First-principles data

We ran r²SCAN on an O atom (bonded to 2 In and 1 Ga; 3.20 Å from the defect) at an O vacancy (charge 0; the missing O was bonded to 2 In, 1 Ga and 1 Zn; nearest metals Zn at 1.5 Å, Ga at 1.6 Å, In at 2.3 Å, In at 2.6 Å and Zn at 3.8 Å) in a-InGaZnO4 at a low density of 5.53 g/cm³ (remark: such values missed their lab check; a learned potential made the glass) and found that its ¹⁷O quadrupole coupling C_Q (eQV_zz/h) is 3.33 MHz and its ηQ is 0.17.